Computed values

Task: estimate the MACE-MPA-0 (machine-learned potential) result for the (110) surface of Ti2MoAu (space group P4/mmm) (9.1 Å film).
Answer: surface energy per unit area 1.85 J/m^2

Q: What does PET-OMat-S (machine-learned potential) give for a (100) slab of BaIrPtGa2 (space group P4/nmm) (6.6 Å film)?
A: The surface energy per unit area is 0.85 J/m^2.